With DFT-r2SCAN, we obtain for the (010) surface of K(H2SO4)(HSO4) (P21/c) (ending in 2 O over half a plane of K and S) a surface energy of 0.21 J/m².
Calculations on an isolated Si impurity in Mn-Pd compound Mn3Pd5 (Cmmm) with DFT-r2SCAN (remark: it replaces Mn; with a chemical potential of -0.88 eV for the replaced atom) yield a heat of solution from its element of -1.53 eV.
With r²SCAN with HSE06 band edges, we obtain for interstitial O in Lu2Ge2O7 (lutetium digermanate) (P-1) (remark: further charges may be stable) a zero phonon line (electron capture at charge -1) of 3.40 eV, a relaxation energy (electron capture at charge -1) of 1.65 eV, a mean phonon energy (electron capture at charge -1) of 52 meV, a lower bound on the Huang Rhys factor (electron capture at charge -1) of 31.8, a classical barrier to nonradiative capture (electron capture at charge -1) of 0.46 eV and an emission peak if radiative (electron capture at charge -1) of 1.75 eV.
With DFT-r2SCAN, we obtain for the (01-12) surface of Ba4HfO6 (R-3c) (ending in O over Ba and HfO, from the bulk band edges) an electron affinity of 1.05 eV.
Calculations on O vacancy in La4Al2O9 (P21/c) (site 4e at 0.43 0 0.11) with r²SCAN with HSE06 band edges (remark: further charges may be stable) yield an emission width at 300 K (hole capture at charge +1) of 0.57 eV.
With r²SCAN with HSE06 band edges, we obtain for interstitial Ta in GeTa2O6 (Cc) (remark: further charges may be stable) a transition level above valence band (+5/+3) of 2.02 eV, a transition level below conduction band (+5/+3) of 1.28 eV, a transition level above valence band (+3/+2) of 2.29 eV, a transition level below conduction band (+3/+2) of 1.01 eV, a transition level above valence band (+2/+1) of 2.58 eV and a transition level below conduction band (+2/+1) of 0.72 eV.
Calculations on antisite Al on the Cd sublattice in silver cadmium aluminum sulfide (AgCd2AlS4) (I-42m) (in the growth regime where the defect forms most readily) with r²SCAN with HSE06 band edges yield a formation energy with Fermi level at valence band top (charge +1) of -1.14 eV and a formation energy with Fermi level at valence band top (charge 0) of 1.29 eV.
Calculations on Si-site Mg paired with the F interstitial in quartz (silicon(IV) oxide) (P3221) with PBE0 (remark: Mg_Si–F_i(-3) may not be converged; Mg_Si–F_i can rearrange into a lower defect; F_i can rearrange into a lower defect) yield a binding energy (positive if they attract) (Mg_Si(-2) + F_i(-1) → Mg_Si–F_i(-3)) of -1.22 eV.